Simulation summary

Formula, Case, Theory, Remark, Potential energy V (zero for the slab at rest with the projectile far away) [eV]
graphite(0001), "one impact of a neutral 14 eV Ar atom, incident at 60° from the normal, on a line that passes 1.74 Å from C at the top and 1.03 Å from C at the top, slab at 0 K, at the moment of the greatest force on the projectile", r2SCAN+rVV10 on r2SCAN geometries, "not checked against measurements; one trajectory, not a mean", 2.38
bare W(100), "one impact of a neutral 25 eV He atom, incident along the normal, on a line that passes 0.70 Å from W at the top and 1.64 Å from W 1.5 Å below the top, slab at 0 K, at the moment of the greatest force on the projectile", PBEsol on r2SCAN geometries, "not checked against measurements; one trajectory, not a mean", 14.69